- m-hafnium(IV) oxide, Nb replacing Hf complexed with an O monovacancy (NbHf–VO), charge +2, spin 1/2, on the O site with 3 Hf at a mean 2.08 Å, about C1 symmetry, nucleus: Nb with 6 O at 1.92 to 2.24 Å, part of the defect and with the most spin: HSE06 (remark: not checked against measurements) eQV_zz/h of the ⁹³Nb nucleus 80.1 MHz, asymmetry of the EFG tensor 0.86